Simulation summary

Q: What does r²SCAN+U+rVV10 give for C4H6MnO5 (space group Pna21, #33)?
A: The effective mass of holes in the c direction is 15 m_e, the hole mass along the b-axis is 36 m_e and the hole mass along the a-axis is 44 m_e.

Task: estimate the HSE06 result for Rh3Ga (space group I4/mmm).
Answer: calculated band-gap energy 0.00 eV

Task: estimate the r²SCAN result for Hf2Ni9Sb (space group P4/mmm).
Answer: formation energy -0.35 eV atom⁻¹

Task: estimate the r²SCAN result for Sr2Ni3IrGe4 (space group P-4m2, #115).
Answer: average Bader charge of Sr 1.36 e, average Bader charge of Ni -0.35 e, average Bader charge of Ir -0.99 e and average Bader charge of Ge -0.17 e

Task: estimate the r²SCAN result for WNi8Pt3 (space group Pm, #6).
Answer: formation energy -0.04 eV atom⁻¹

Q: What does r²SCAN give for La5Mg (space group P-62m, #189)?
A: The cell volume per atom is 34.8 Å3/atom.

Task: estimate the r²SCAN result for LiPu4O12 (space group C2/m, #12).
Answer: formation energy -2.64 eV atom⁻¹

Q: What does r²SCAN+U shifted to the HSE06 gap give for SrUTaO6 (space group P-31c, #163)?
A: The n_∞ is 1.96, the high-frequency dielectric constant is 3.83, the n at 589 nm is 2.00, the long-wavelength refractive-index anisotropy is 0.183, the optical birefringence at 589 nm is 0.201 and the Abbe number V_d is 33.

Q: What does r²SCAN give for Sr3NiAu (space group C2/m, #12)?
A: The plasma frequency is 2.48 eV, the RMS Fermi velocity is 3.22 ×10⁵ m/s, the resistivity–mean free path product (ρλ) is 29.8 ×10⁻¹⁶ Ω m², the lowest free-carrier plasma energy is 2.10 eV, the maximum plasma energy ħω_p is 3.08 eV and the ρ × λ (best axis) is 22.6 ×10⁻¹⁶ Ω m².

Task: estimate the r²SCAN result for ZrNb7 (space group R-3m, #166).
Answer: Re ε_r at 633 nm wavelength -4.2 and ε_2 at 633 nm 14

Task: estimate the r²SCAN+rVV10 result for K2Li2PuSe4 (space group C2/m, #12).
Answer: cell volume per atom 25.6 Å3/atom

Q: What does r²SCAN give for SrNiZn2Ga (space group P4/mmm)?
A: The plasma frequency is 4.14 eV, the RMS Fermi velocity is 4.63 ×10⁵ m/s, the resistivity–mean free path product (ρλ) is 15.5 ×10⁻¹⁶ Ω m², the lowest free-carrier plasma energy is 3.82 eV, the maximum plasma energy ħω_p is 4.72 eV and the ρ × λ (best axis) is 11.8 ×10⁻¹⁶ Ω m².

Task: estimate the r²SCAN shifted to the HSE06 gap result for BaMn2O4(O2)2 (space group Fddd, #70).
Answer: calculated absorption onset relative to the band gap 0.05 eV, direct optical absorption onset E_onset at 10 μm⁻¹ 2.41 eV, 589 nm absorption coefficient due to k-conserving transitions 0.00 per μm and maximum theoretical PV efficiency for a 0.5-micrometer-thick absorber (direct absorption only) 15.8 %

Task: estimate the HSE06 result for Ac2CoSnO6 (space group C2/m).
Answer: calculated min. direct gap 3.92 eV and calculated band gap including spin-orbit coupling 3.90 eV

Task: estimate the r²SCAN result for Pd5Pt2Cu (space group I4/mmm, #139).
Answer: cell volume per atom 14.6 Å3/atom

Task: estimate the HSE06 result for K2BaNpS4 (space group P2/m, #10).
Answer: calculated band-gap energy 2.20 eV

Task: estimate the r²SCAN result for La11Pt4Ga9 (space group Cmmm, #65).
Answer: (ρλ)_max (worst transport axis) 84.4 ×10⁻¹⁶ Ω m²

Q: What does r²SCAN give for PdAu2Ga3 (space group Pmc21)?
A: The cell volume per atom is 16.8 Å3/atom.

Q: What does r²SCAN+U give for MgZnV2O6 (space group Cm, #8)?
A: The modulus of elasticity in shear is 34.8 GPa, the Young's modulus is 93.6 GPa, the Poisson's ratio ν is 0.35, the calculated density is 3.64 g/cc, the incompressibility K is 93.1 GPa and the universal anisotropy factor A_U is 2.4.

Task: estimate the r²SCAN result for Sc2PtS (space group Cmcm, #63).
Answer: R(450 nm) 41 %, R(550 nm) 35 %, R(633 nm) 34 % and R(650 nm) 34 %

Q: What does r²SCAN give for Ni2Pt3Cu (space group P4/mmm, #123)?
A: The volume-normalised absorption cross-section of a small spherical particle in water over 400–700 nm is 15 μm²/μm³ and the volume-normalised absorption cross-section of a small spherical particle in water over 700–1350 nm is 3.2 μm²/μm³.

Q: What does r²SCAN+rVV10 shifted to the HSE06 gap give for FrRb3H4 (space group I4/mmm, #139)?
A: The direct optical absorption onset E_onset at 1 μm⁻¹ is 3.42 eV, the calculated absorption onset relative to the band gap is 0.18 eV, the direct optical absorption onset E_onset at 10 μm⁻¹ is 3.90 eV, the 589 nm absorption coefficient due to k-conserving transitions is 0.00 per μm and the maximum theoretical PV efficiency for a 0.5-micrometer-thick absorber (direct absorption only) is 1.9 %.

Task: estimate the GW (G0W0 from r²SCAN) result for BaCaSi (space group Pnma, #62).
Answer: calculated band-gap energy 0.73 eV

Q: What does r²SCAN+U give for CaNiRhO4 (space group C2/c, #15)?
A: The n(Ni 3d) per atom summed over filled states is 8.2, the barycentre of the filled part of the Ni 3d band referenced to the Fermi energy is -3.45 eV, the n(Rh 4d) per atom summed over filled states is 7.0, the barycentre of the filled part of the Rh 4d band referenced to the Fermi energy is -3.24 eV, the n(O 2p) per atom summed over filled states is 5.0 and the barycentre of the filled part of the O 2p band referenced to the Fermi energy is -3.63 eV.